Calculated properties

- Co3Au3Sn2 (space group R-3m): r2SCAN+rVV10 total magnetic moment per atom 0.56 Bohr magnetons per atom
- VCuSSe (space group #25), +1% biaxial strain in the (001) plane: LDA total magnetic moment per atom 0.50 Bohr magnetons per atom
- InVCSn (space group #156), at 0.5 GPa: GGA-PBEsol total magnetic moment per atom 0.12 Bohr magnetons per atom
- spinel nickel germanate, -1.6% biaxial strain in the (001) plane: GGA-PBEsol total magnetic moment per atom 0.57 Bohr magnetons per atom